Within r²SCAN+SOC, Ti5Si3 [P63/mcm] is found to have a DOS near EF (about ±0.4 eV) of 0.638 states/eV per atom.